{"compound": "double perovskite Sr2MgUO6", "method": "r²SCAN with HSE06 band edges", "remark": "only lower bounds", "p-type Fermi-level pinning energy relative to the valence band maximum [eV]": 1.32, "E_C − E_F at the n-type dopability limit [eV]": 0.07}
{"compound": "cubic Ba2PtZrO6", "space_group": "Fm-3m, cubic", "method": "r²SCAN with HSE06 band edges", "remark": "only lower bounds", "p-type Fermi-level pinning energy relative to the valence band maximum [eV]": -0.33, "E_C − E_F at the n-type dopability limit [eV]": 1.02}
{"compound": "monoclinic Pr4Ga2O9", "space_group": "P2_1/c, monoclinic", "method": "r²SCAN with HSE06 band edges", "p-type Fermi-level pinning energy relative to the valence band maximum [eV]": 1.27, "E_C − E_F at the n-type dopability limit [eV]": 0.91}
{"compound": "orthorhombic ScTaO4", "space_group": "Pnc2, orthorhombic", "method": "r²SCAN with HSE06 band edges", "p-type Fermi-level pinning energy relative to the valence band maximum [eV]": 2.13, "E_C − E_F at the n-type dopability limit [eV]": 0.43}
{"compound": "fluoborite (Mg3(BO3)F3)", "method": "r²SCAN with HSE06 band edges", "remark": "only lower bounds", "p-type Fermi-level pinning energy relative to the valence band maximum [eV]": 1.52}
{"compound": "In2AsP", "space_group": "I-42d", "method": "r²SCAN+rVV10 with HSE06 band edges", "p-type Fermi-level pinning energy relative to the valence band maximum [eV]": -0.52, "E_C − E_F at the n-type dopability limit [eV]": -1.02}
{"compound": "Y2Hf2O5Se2", "space_group": "I4/mmm", "method": "r²SCAN with HSE06 band edges", "p-type Fermi-level pinning energy relative to the valence band maximum [eV]": -0.32, "E_C − E_F at the n-type dopability limit [eV]": 0.52}
{"compound": "tetragonal SrZnAsF", "space_group": "P4/nmm, tetragonal", "method": "r²SCAN with HSE06 band edges", "p-type Fermi-level pinning energy relative to the valence band maximum [eV]": -0.79, "E_C − E_F at the n-type dopability limit [eV]": 0.26}
{"compound": "chalcopyrite AgAlSe2", "space_group": "I-42d", "method": "r²SCAN with HSE06 band edges", "p-type Fermi-level pinning energy relative to the valence band maximum [eV]": -0.17, "E_C − E_F at the n-type dopability limit [eV]": 0.80}
{"compound": "monoclinic Cu2SiTe3", "space_group": "Cc, monoclinic", "method": "r²SCAN+rVV10 with HSE06 band edges", "p-type Fermi-level pinning energy relative to the valence band maximum [eV]": -0.70, "E_C − E_F at the n-type dopability limit [eV]": 0.59}
{"compound": "triclinic SrWON2", "space_group": "P1, triclinic", "method": "r²SCAN with HSE06 band edges", "p-type Fermi-level pinning energy relative to the valence band maximum [eV]": 1.11, "E_C − E_F at the n-type dopability limit [eV]": -0.09}
{"compound": "orthorhombic BaNdGaO4", "space_group": "P2_12_12_1, orthorhombic", "method": "r²SCAN with HSE06 band edges", "p-type Fermi-level pinning energy relative to the valence band maximum [eV]": 1.19, "E_C − E_F at the n-type dopability limit [eV]": 1.16}
{"compound": "monoclinic RhSbP", "space_group": "P2_1/c, monoclinic", "method": "r²SCAN with HSE06 band edges", "p-type Fermi-level pinning energy relative to the valence band maximum [eV]": -0.80, "E_C − E_F at the n-type dopability limit [eV]": -0.67}
{"compound": "tetragonal Cu2HgO4", "space_group": "I4_1/a, tetragonal", "method": "r²SCAN with HSE06 band edges", "p-type Fermi-level pinning energy relative to the valence band maximum [eV]": 0.09, "E_C − E_F at the n-type dopability limit [eV]": -0.98}
{"compound": "Na3SmBr6", "space_group": "R-3", "method": "r²SCAN+rVV10 with HSE06 band edges", "p-type Fermi-level pinning energy relative to the valence band maximum [eV]": 1.18, "E_C − E_F at the n-type dopability limit [eV]": 0.88}
{"compound": "Ca3Zn3Te2O12 garnet", "method": "r²SCAN with HSE06 band edges", "p-type Fermi-level pinning energy relative to the valence band maximum [eV]": 0.88, "E_C − E_F at the n-type dopability limit [eV]": -0.15}
{"compound": "monoclinic Ge(TeO3)2", "space_group": "P2_1/c, monoclinic", "method": "r²SCAN with HSE06 band edges", "p-type Fermi-level pinning energy relative to the valence band maximum [eV]": 1.78, "E_C − E_F at the n-type dopability limit [eV]": 0.97}
{"compound": "Zn8Se7S", "space_group": "F-43m", "method": "r²SCAN with HSE06 band edges", "p-type Fermi-level pinning energy relative to the valence band maximum [eV]": -0.45, "E_C − E_F at the n-type dopability limit [eV]": -0.12}
{"compound": "monoclinic Ag4HgGe2S7", "space_group": "Cc, monoclinic", "method": "r²SCAN with HSE06 band edges", "p-type Fermi-level pinning energy relative to the valence band maximum [eV]": 0.47, "E_C − E_F at the n-type dopability limit [eV]": 0.52}
{"compound": "wurtzite-derived CdGeN2", "method": "r²SCAN with HSE06 band edges", "p-type Fermi-level pinning energy relative to the valence band maximum [eV]": 1.41, "E_C − E_F at the n-type dopability limit [eV]": -1.16}
{"compound": "NaBH4", "space_group": "P42/nmc", "method": "r²SCAN with HSE06 band edges", "remark": "only lower bounds", "p-type Fermi-level pinning energy relative to the valence band maximum [eV]": 4.69, "E_C − E_F at the n-type dopability limit [eV]": 1.44}
{"compound": "tetragonal Zn2TeSe", "space_group": "P-4m2, tetragonal", "method": "r²SCAN+rVV10 with HSE06 band edges", "p-type Fermi-level pinning energy relative to the valence band maximum [eV]": -0.53, "E_C − E_F at the n-type dopability limit [eV]": -0.01}
{"compound": "Ag2SnTeSe2", "space_group": "Cmc21", "method": "r²SCAN+rVV10 with HSE06 band edges", "p-type Fermi-level pinning energy relative to the valence band maximum [eV]": -0.16, "E_C − E_F at the n-type dopability limit [eV]": -0.04}
{"compound": "rhombohedral Ba3SrZn2W2O12", "space_group": "R3m, rhombohedral", "method": "r²SCAN with HSE06 band edges", "p-type Fermi-level pinning energy relative to the valence band maximum [eV]": 1.95, "E_C − E_F at the n-type dopability limit [eV]": 0.63}
{"compound": "tetragonal AgGaGeS4", "space_group": "I-4, tetragonal", "method": "r²SCAN with HSE06 band edges", "p-type Fermi-level pinning energy relative to the valence band maximum [eV]": 0.75, "E_C − E_F at the n-type dopability limit [eV]": 1.02}
{"compound": "tetragonal SiS2", "method": "r²SCAN with HSE06 band edges", "p-type Fermi-level pinning energy relative to the valence band maximum [eV]": -0.09, "E_C − E_F at the n-type dopability limit [eV]": -0.10}
{"compound": "kesterite Cu2ZnGeTe4", "method": "r²SCAN+rVV10 with HSE06 band edges", "p-type Fermi-level pinning energy relative to the valence band maximum [eV]": -0.14, "E_C − E_F at the n-type dopability limit [eV]": 0.25}
{"compound": "Sr3Si2As4", "space_group": "C2/c", "method": "r²SCAN+rVV10 with HSE06 band edges", "p-type Fermi-level pinning energy relative to the valence band maximum [eV]": -0.31, "E_C − E_F at the n-type dopability limit [eV]": -0.58}
{"compound": "rhombohedral RbNa2TmF6", "space_group": "R3, rhombohedral", "method": "r²SCAN with HSE06 band edges", "remark": "only lower bounds", "p-type Fermi-level pinning energy relative to the valence band maximum [eV]": 1.07}
{"compound": "monoclinic CaAcAgTe3", "space_group": "P2_1/m, monoclinic", "method": "r²SCAN+rVV10 with HSE06 band edges", "p-type Fermi-level pinning energy relative to the valence band maximum [eV]": 0.41, "E_C − E_F at the n-type dopability limit [eV]": 0.23}
{"compound": "tetragonal BaSi2P2", "space_group": "P4_2mc, tetragonal", "method": "r²SCAN with HSE06 band edges", "p-type Fermi-level pinning energy relative to the valence band maximum [eV]": -0.52, "E_C − E_F at the n-type dopability limit [eV]": 0.06}
{"compound": "Ag2CuAsO4", "space_group": "P1", "method": "r²SCAN with HSE06 band edges", "remark": "only lower bounds", "p-type Fermi-level pinning energy relative to the valence band maximum [eV]": -0.28, "E_C − E_F at the n-type dopability limit [eV]": 0.04}